Computed values

At the r2SCAN level, Al$_{2}$ScCON (R$\bar{3}$m) shows a mean atomic volume of 11.1 Å³/atom.
At the r2SCAN level, NbNaO$_{2}$ (P6$_{3}$/mmc) shows an enthalpy of formation of -2.47 eV per atom.
According to r2SCAN, Bi$_{2}$Cd$_{2}$Ba (Pnma) has a ρ$_{calc}$ of 7.66 g/cm^3, a ΔE vs. competing phases of 17 meV per atom, a cohesive energy of the solid of 2.29 eV per atom and a Fermi-level density of states of 0.006 per eV per atom.
At the HSE06 level, PtLiCs (P6$_{3}$/mmc) shows a calculated band-gap energy of 1.03 eV.
At the PBE level, Ni$_{4}$Sc$_{5}$Sb$_{5}$ (I$\bar{4}$) shows an enthalpy of formation of -0.89 eV per atom.
At the HSE06 level, ReNaO$_{4}$ (I$\bar{4}$) shows a calculated band-gap energy of 6.04 eV.
According to r2SCAN+rVV10, Sr2CrVO6 (Fm-3m) has a ρ$_{calc}$ of 5.57 g/cm^3 and a cohesive energy of the solid of 5.97 eV per atom.
At the r2SCAN level, GaGe$_{2}$O$_{5}$ (C2) shows an enthalpy of formation of -1.70 eV per atom.
According to DD-r2SCANH with spin-orbit coupling, LiTcO4 (P2/c) has a bandgap difference (lowest direct − fundamental, DD-r2SCANH) of 0.00 eV.
At the r2SCAN level, BaYO(BO3) (P-6) shows an electronic dielectric permittivity ε$_{el}$ (r2SCAN meta-GGA) of 3.40.
At the r2SCAN+rVV10 level, NbKBr$_{6}$ (I$\bar{4}$) shows a ρ$_{calc}$ of 3.79 g/cm^3, a ΔE vs. competing phases of 12 meV per atom and a cohesive energy of the solid of 3.32 eV per atom.
At the HSE06 level, LiBF$_{4}$ (I$\bar{4}$) shows a calculated band-gap energy of 10.26 eV.
At the PBE level, Fe$_{2}$TaHfSb$_{2}$ (I$\bar{4}$2d) shows a ρ$_{calc}$ of 10.79 g/cm^3, a ΔE vs. competing phases of 10 meV per atom, a cohesive energy of the solid of 5.28 eV per atom and a Fermi-level density of states of 0.90 per eV per atom.
According to PBE, VMnLa$_{2}$O$_{6}$ (P2$_{1}$/c) has a net magnetic moment μ of 0.00 μ_B/atom.
At the r2SCAN level, MgS$_{2}$ (Pa$\bar{3}$) (metal: Li, start: crystal) shows a reduction limit V$_{red}$ (vs. Li) of 2.27 V and a Li capacity of the first reduction step of 606 mAh/g.
At the r2SCAN level, LaPt2Si (Pnma) shows a ρ$_{calc}$ of 12.05 g/cm^3, a ΔE vs. competing phases of 84 meV per atom, a cohesive energy of the solid of 6.14 eV per atom and a Fermi-level density of states of 0.29 per eV per atom.
According to r2SCAN, Sn$_{3}$Zr$_{3}$Sc$_{2}$ (P6$_{3}$/mcm) (remark: the magnetic order is undecided) has a net magnetic moment μ of 0.00 μ_B/atom.
According to r2SCAN+D4, BiCl$_{3}$ (R$\bar{3}$) has a ρ$_{calc}$ of 4.13 g/cm^3 and a ΔE vs. competing phases of 14 meV per atom. In experiments on BiCl3 (Pna21), the density is 4.75 g/cm³ (printed as specific gravity).
At the r2SCAN+rVV10 level, K6TlP3 (P1) shows an enthalpy of formation of -0.38 eV per atom.
According to r2SCAN, CuTiGe (Pnma) has a ρ$_{calc}$ of 7.09 g/cm^3, a ΔE vs. competing phases of 22 meV per atom, a cohesive energy of the solid of 4.61 eV per atom and a Fermi-level density of states of 0.59 per eV per atom.
At the r2SCAN level, RhThGe (Cmcm) shows a ρ$_{calc}$ of 10.57 g/cm^3, a cohesive energy of the solid of 6.07 eV per atom and a Fermi-level density of states of 0.779 per eV per atom.
At the r2SCAN+U level, GaFeCa$_{2}$O$_{5}$F (Cc) shows an enthalpy of formation of -2.57 eV per atom.
According to HSE06, HfUN$_{2}$ (R$\bar{3}$m) has a ρ$_{calc}$ of 14.22 g/cm^3.
According to r2SCAN, BeCo$_{2}$Ge$_{2}$ (Pnma) has a ρ$_{calc}$ of 7.84 g/cm^3, a ΔE vs. competing phases of 82 meV per atom, a cohesive energy of the solid of 4.27 eV per atom and a Fermi-level density of states of 0.44 per eV per atom.